DFT results

With HSE06 + Boltzmann transport with a constant mean free path, we obtain for CsCl-type CdY (r2SCAN-relaxed structure) (remark: the same calculation in r2SCAN missed its lab check) an ordinary R_H (295 K, B → 0) of 1.62 ×10⁻¹⁰ m³/C.
With HSE06 + Boltzmann transport with a constant relaxation time, we obtain for vanadium aluminum carbide MAX phase (P63/mmc) (r2SCAN-relaxed structure) (remark: the same calculation in r2SCAN missed its lab check on Hall coefficients for a constant mean free path; a component's sign depends on the scattering that is assumed; so anisotropic that a polycrystal's value can lie far from the mean) a weak-field ordinary Hall coefficient at 295 K with the magnetic field along the a axis of -2.68 ×10⁻¹⁰ m³/C, a 295 K low-field ordinary Hall coefficient (B along c, electrons negative, holes positive) of 0.077 ×10⁻¹⁰ m³/C and an ordinary Hall effect (OHE) coefficient averaged over orientations at 295 K (weak field, negative for electrons) of -1.76 ×10⁻¹⁰ m³/C.
With r2SCAN + Boltzmann transport with a constant relaxation time, we obtain for Al2Ti5C3 MAX phase (r2SCAN-relaxed structure) (remark: this method missed its lab check on Hall coefficients for a constant mean free path; so anisotropic that a polycrystal's value can lie far from the mean) a weak-field ordinary Hall coefficient at 295 K with the magnetic field along the a axis of -5.00 ×10⁻¹⁰ m³/C, a 295 K low-field ordinary Hall coefficient (B along c, electrons negative, holes positive) of 1.88 ×10⁻¹⁰ m³/C and an ordinary Hall effect (OHE) coefficient averaged over orientations at 295 K (weak field, negative for electrons) of -2.70 ×10⁻¹⁰ m³/C.
With LAK + Boltzmann transport with a constant relaxation time, we obtain for Ru2LuSi2 (I4/mmm) (r2SCAN-relaxed structure) (remark: the same calculation in r2SCAN missed its lab check on Hall coefficients for a constant mean free path) a weak-field ordinary Hall coefficient at 295 K with the magnetic field along the a axis of 1.95 ×10⁻¹⁰ m³/C, a 295 K low-field ordinary Hall coefficient (B along c, electrons negative, holes positive) of 1.14 ×10⁻¹⁰ m³/C and an ordinary Hall effect (OHE) coefficient averaged over orientations at 295 K (weak field, negative for electrons) of 1.68 ×10⁻¹⁰ m³/C.
With r2SCAN + Boltzmann transport with a constant mean free path, we obtain for PtSbS (P213) (r2SCAN-relaxed structure) (remark: this method missed its lab check; the mean Hall coefficient's sign depends on the scattering that is assumed) an ordinary R_H (295 K, B → 0) of 4.55 ×10⁻¹⁰ m³/C.
Calculations on silver antimony telluride (AgSbTe2) (R-3m) (r2SCAN-relaxed structure) with LAK + Boltzmann transport with a constant relaxation time (remark: the same calculation in r2SCAN missed its lab check on Hall coefficients for a constant mean free path; without dispersion, so weakly bound layers or chains may lie too far apart; the lattice has imaginary phonons at 295 K in one or more functionals; the mean Hall coefficient's sign depends on the scattering that is assumed) yield a weak-field ordinary Hall coefficient at 295 K with the magnetic field along the a axis of -22.0 ×10⁻¹⁰ m³/C, a 295 K low-field ordinary Hall coefficient (B along c, electrons negative, holes positive) of -12.0 ×10⁻¹⁰ m³/C and an ordinary Hall effect (OHE) coefficient averaged over orientations at 295 K (weak field, negative for electrons) of -18.6 ×10⁻¹⁰ m³/C.
Calculations on tetragonal IrTi (r2SCAN-relaxed structure) with HSE06 + Boltzmann transport with a constant relaxation time (remark: the same calculation in r2SCAN missed its lab check on Hall coefficients for a constant mean free path; the lattice has imaginary phonons at 295 K in one or more functionals; the mean Hall coefficient's sign depends on the scattering that is assumed) yield a weak-field ordinary Hall coefficient at 295 K with the magnetic field along the a axis of 0.859 ×10⁻¹⁰ m³/C, a 295 K low-field ordinary Hall coefficient (B along c, electrons negative, holes positive) of 0.126 ×10⁻¹⁰ m³/C and an ordinary Hall effect (OHE) coefficient averaged over orientations at 295 K (weak field, negative for electrons) of 0.615 ×10⁻¹⁰ m³/C.
Calculations on D022 Ni3V (I4/mmm) (r2SCAN-relaxed structure) with r2SCAN + Boltzmann transport with a constant relaxation time (remark: this method missed its lab check on Hall coefficients for a constant mean free path; a component's sign depends on the scattering that is assumed) yield a weak-field ordinary Hall coefficient at 295 K with the magnetic field along the a axis of 1.41 ×10⁻¹⁰ m³/C, a 295 K low-field ordinary Hall coefficient (B along c, electrons negative, holes positive) of 4.40 ×10⁻¹⁰ m³/C and an ordinary Hall effect (OHE) coefficient averaged over orientations at 295 K (weak field, negative for electrons) of 2.40 ×10⁻¹⁰ m³/C.
With LAK + Boltzmann transport with a constant mean free path, we obtain for AlSrGe (P-6m2) (r2SCAN-relaxed structure) (remark: the same calculation in r2SCAN missed its lab check; the lattice has imaginary phonons at 295 K in one or more functionals; the mean Hall coefficient's sign depends on the scattering that is assumed) a weak-field ordinary Hall coefficient at 295 K with the magnetic field along the a axis of 0.086 ×10⁻¹⁰ m³/C, a 295 K low-field ordinary Hall coefficient (B along c, electrons negative, holes positive) of -2.88 ×10⁻¹⁰ m³/C and an ordinary Hall effect (OHE) coefficient averaged over orientations at 295 K (weak field, negative for electrons) of -0.902 ×10⁻¹⁰ m³/C.
Calculations on Ti2InC (P63/mmc) (r2SCAN structure) with r2SCAN + Boltzmann transport with a constant mean free path (remark: this method missed its lab check; the mean Hall coefficient's sign depends on the scattering that is assumed; the bands' parts of the mean Hall coefficient nearly cancel, so unequal scattering could change even its sign; so anisotropic that a polycrystal's value can lie far from the mean) yield a weak-field ordinary Hall coefficient at 295 K with the magnetic field along the a axis of -1.42 ×10⁻¹⁰ m³/C, a 295 K low-field ordinary Hall coefficient (B along c, electrons negative, holes positive) of 3.30 ×10⁻¹⁰ m³/C and an ordinary Hall effect (OHE) coefficient averaged over orientations at 295 K (weak field, negative for electrons) of 0.156 ×10⁻¹⁰ m³/C.
With PBEsol + Boltzmann transport with a constant relaxation time, we obtain for Cu3Mg2Si (P63/mmc) (r2SCAN-relaxed structure) (remark: the same calculation in r2SCAN missed its lab check on Hall coefficients for a constant mean free path; so anisotropic that a polycrystal's value can lie far from the mean) a weak-field ordinary Hall coefficient at 295 K with the magnetic field along the a axis of 1.49 ×10⁻¹⁰ m³/C, a 295 K low-field ordinary Hall coefficient (B along c, electrons negative, holes positive) of 0.557 ×10⁻¹⁰ m³/C and an ordinary Hall effect (OHE) coefficient averaged over orientations at 295 K (weak field, negative for electrons) of 1.18 ×10⁻¹⁰ m³/C.
Calculations on Ga2PdLi (Fm-3m) (r2SCAN-relaxed structure) with r2SCAN with spin–orbit coupling + Boltzmann transport with a constant mean free path (remark: the same calculation in r2SCAN missed its lab check) yield an ordinary R_H (295 K, B → 0) of 1.45 ×10⁻¹⁰ m³/C.